compound & symmetry & method & result & measured \\
\hline
Zn7Se2Te5 & C2/m, monoclinic & HSE06 & DOS near E_F (about ±0.4 eV) 0.118 states/eV per atom & - \\
BiAsO4 & I41/a & HSE06+BSE & refractive index at λ = 589 nm from the Bethe–Salpeter equation 2.432 & refractive index 2.2 (tetrarooseveltite, scheelite type, at 589 nm, mean index) \\
ordered Cs0.5Rb0.5Br & R-3m, rhombohedral & r2SCAN & lowest optical-branch frequency at the BZ center (negative for an imaginary mode) 53.95 cm⁻¹; mean clamped-ion dielectric constant 2.433; n_∞ (orientational average) 1.560; optical anisotropy Δn (n_e − n_o) 0.003 & - \\
LuHf2NbO8 & I-4, tetragonal & PBEsol & calculated E_g^dir 3.428 eV & - \\